Computed values

Compound; System; Method; Remark; Result
am-In2O3; hydroxyl's O at interstitial H (charge +1); LAK with a full core hole on r²SCAN geometries; "such values missed their lab check; a learned potential made the glass; some sites aren't minima in HSE06; some sites include a lasting rearrangement of the glass"; "O K-edge onset shift relative to the same atom without the defect, averaged over 29 sites 2.19 eV; ΔE_onset (O K-edge XAS, same atom with defect minus without, min over 29 sites) 1.52 eV; displacement of the oxygen K-edge absorption threshold energy from the same atom's defect-free value, maximum over 29 sites 2.64 eV; 1σ scatter of the energy shift of the O K-edge XAS onset over 29 sites 0.28 eV; edge-onset shift of the O K-edge X-ray absorption, same atom with versus without the defect, mean over 6 sites bonded to 2 In 2.06 eV; edge-onset shift of the O K-edge X-ray absorption, same atom with versus without the defect, mean over 22 sites bonded to 3 In 2.22 eV"
non-crystalline In–Ga–Zn oxide with [In]:[Ga]:[Zn] = 3:1:2; "O atom (of a hydroxyl; neighbours Zn at 1.92 Å (which has 4 O), Zn at 2.03 Å (5 O), Zn at 2.15 Å (4 O); H at 0.973 Å; 0.97 Å from the defect) at interstitial H (charge +1; as a hydroxyl; nearest metals Zn at 2.4 Å, Zn at 2.5 Å, Zn at 2.7 Å, Zn at 2.8 Å and Ga at 3.1 Å)"; r²SCAN with half a core hole; "such values missed their lab check; a learned potential made the glass"; "ΔE_onset (O K-edge XAS, relative to the same atom without the defect) 3.40 eV; shift in the center of gravity of the O K-edge absorption relative to the same atom without the defect 1.73 eV"